First-principles data

Al2AsSb (space group No. 160) by PET-OMat-S+D3(BJ) (machine-learned potential) (remark: without LO-TO splitting) -> top optical phonon 364 cm-1